harmonic transition-state theory on rev-vdW-DF2 gives the reaction Mo(CH3C(CH2)(CH3)N)* → Mo* + CH3C(CH2)(CH3)N* on Mo/N-terminated β-Mo2N(001) (remark: this method missed its lab check on barriers; the barrier may be too low, as DFT didn't follow the whole path) a log10 k_f(200 °C) in s⁻¹ of 2.3, a log10 k_f(300 °C) in s⁻¹ of 4.2, a log10 k_f(400 °C) in s⁻¹ of 5.5 and a log10 of the reverse rate constant in s⁻¹ at 300 °C, per site at unit coverages of 5.8.
harmonic transition-state theory on rev-vdW-DF2 gives the elementary step cyclo[C(CC)CHCHCCHCH]* + O* -> cyclo[C(CC)CCHCCHCH]* + OH* on the Ru(10-11) surface (remark: this method missed its lab check on barriers) a log10 of the forward rate coefficient in s⁻¹ per surface site at 200 °C, for unit coverages of the reactants of -4.9, a log10 of the forward rate coefficient in s⁻¹ per surface site at 300 °C, for unit coverages of the reactants of -1.7, a log10 of the forward rate coefficient in s⁻¹ per surface site at 400 °C, for unit coverages of the reactants of 0.5 and a log10 of the reverse rate constant in s⁻¹ at 300 °C, per site at unit coverages of 3.9.
harmonic transition-state theory on optB88-vdW//rev-vdW-DF2 predicts that the reaction Al(CH3CH(CH2)CH3)3Cl* + Ti(CH3)Cl2* → Al(CH3CH(CH2)CH3)2Cl* + Ti(CH3CH(CH2)CH3)(CH3)Cl2* on Al-terminated γ-TiAl(110) (remark: the same calculation in rev-vdW-DF2 missed its lab check on barriers) has a log10 of the forward rate coefficient in s⁻¹ per surface site at 200 °C, for unit coverages of the reactants of 2.2, a log10 of the forward rate coefficient in s⁻¹ per surface site at 300 °C, for unit coverages of the reactants of 3.9, a log10 of the forward rate coefficient in s⁻¹ per surface site at 400 °C, for unit coverages of the reactants of 5.1 and a log10 of the reverse rate constant in s⁻¹ at 300 °C, per site at unit coverages of 1.2.
harmonic transition-state theory on RPBE//rev-vdW-DF2 gives CF3C(O)CO* → CF3CO* + CO* on Rh(211) a log10 k_f(200 °C) in s⁻¹ of 7.1, a log10 k_f(300 °C) in s⁻¹ of 8.1, a log10 k_f(400 °C) in s⁻¹ of 8.9 and a log10 of the reverse rate constant in s⁻¹ at 300 °C, per site at unit coverages of -4.8.
harmonic transition-state theory on RPBE//rev-vdW-DF2 gives the bond scission of adsorbed CCO that gives C2* and O* on molybdenum (110) a log10 k_f(200 °C) in s⁻¹ of 5.4, a log10 k_f(300 °C) in s⁻¹ of 6.7, a log10 k_f(400 °C) in s⁻¹ of 7.6 and a log10 of the reverse rate constant in s⁻¹ at 300 °C, per site at unit coverages of -10.2.
harmonic transition-state theory on RPBE//rev-vdW-DF2 predicts that the dissociation of Ta(CH3)3Cl* into Ta(CH3)3* and Cl* on N-terminated ε-TaN(10-11) has a log10 k_f(200 °C) in s⁻¹ of 8.0, a log10 k_f(300 °C) in s⁻¹ of 8.8, a log10 k_f(400 °C) in s⁻¹ of 9.3 and a log10 of the reverse rate constant in s⁻¹ at 300 °C, per site at unit coverages of 4.3.
harmonic transition-state theory on rev-vdW-DF2 predicts that the reaction SiCl2CH3* → SiClCH3* + Cl* on Si-terminated hexagonal MoSi2(10-11) (remark: this method missed its lab check on barriers) has a log10 k_f(200 °C) in s⁻¹ of 10.6, a log10 k_f(300 °C) in s⁻¹ of 10.9, a log10 k_f(400 °C) in s⁻¹ of 11.1 and a log10 of the reverse rate constant in s⁻¹ at 300 °C, per site at unit coverages of 4.9.
harmonic transition-state theory on optB88-vdW//rev-vdW-DF2 predicts that TiF4* + H* → TiF3* + HF* on Si-terminated C54-TiSi2(111) (remark: the same calculation in rev-vdW-DF2 missed its lab check on barriers; the saddle is only one stage's, and another may be higher; DFT didn't follow the whole path) has a log10 of the forward rate coefficient in s⁻¹ per surface site at 200 °C, for unit coverages of the reactants of -3.1, a log10 of the forward rate coefficient in s⁻¹ per surface site at 300 °C, for unit coverages of the reactants of -0.4, a log10 of the forward rate coefficient in s⁻¹ per surface site at 400 °C, for unit coverages of the reactants of 1.5 and a log10 of the reverse rate constant in s⁻¹ at 300 °C, per site at unit coverages of 8.1.
harmonic transition-state theory on RPBE//rev-vdW-DF2 predicts that CCHCHCC(ads) → CHCHC(ads) + C2(ads) on RuAl(100) with Al termination has a log10 k_f(200 °C) in s⁻¹ of 3.0, a log10 k_f(300 °C) in s⁻¹ of 4.9, a log10 k_f(400 °C) in s⁻¹ of 6.2 and a log10 of the reverse rate constant in s⁻¹ at 300 °C, per site at unit coverages of 7.6.
harmonic transition-state theory on optB88-vdW//rev-vdW-DF2 predicts that the reaction Al(C2H5)(Cp)* → Al(Cp)* + C2H5* on Al/Rh-terminated RhAl(110) (remark: the same calculation in rev-vdW-DF2 missed its lab check on barriers) has a log10 k_f(200 °C) in s⁻¹ of 4.0, a log10 k_f(300 °C) in s⁻¹ of 5.7, a log10 k_f(400 °C) in s⁻¹ of 6.9 and a log10 of the reverse rate constant in s⁻¹ at 300 °C, per site at unit coverages of 5.5.
harmonic transition-state theory on optB88-vdW//rev-vdW-DF2 predicts that Cl–H bond cleavage in adsorbed HCl, leaving Cl* and H*, on Al3Sc(111) with mixed Al/Sc termination (remark: the same calculation in rev-vdW-DF2 missed its lab check on barriers; the path may rise further; probably too high; only an estimate, as no saddle converged) has a log10 k_f(200 °C) in s⁻¹ of 12.7, a log10 k_f(300 °C) in s⁻¹ of 12.7, a log10 k_f(400 °C) in s⁻¹ of 12.7, a log10 of the reverse rate constant in s⁻¹ at 300 °C, per site at unit coverages of -2.1 and a log10 of the reaction probability per gas-surface collision at 300 °C of 0.0.
harmonic transition-state theory on RPBE//rev-vdW-DF2 predicts that SiBrN(CH3)2(ads) → N(CH3)2(ads) + SiBr(ads) on Mo3Si(110) with Si termination has a log10 k_f(200 °C) in s⁻¹ of 7.1, a log10 k_f(300 °C) in s⁻¹ of 8.3, a log10 k_f(400 °C) in s⁻¹ of 9.2 and a log10 of the reverse rate constant in s⁻¹ at 300 °C, per site at unit coverages of 9.6.